Simulation summary

| Formula | Symmetry | System | Method | Shortest distance from Zn to the nearest Zn [Å] | Shortest distance from Zn to the nearest Al [Å] | Shortest distance from Al to the nearest Al [Å] |
|---|---|---|---|---|---|---|
| Al | Fm-3m | randomly placed Zn atoms on Al sites, 25.0 per 100 lattice sites | DFT (PBEsol) | 2.74 | 2.73 | 2.76 |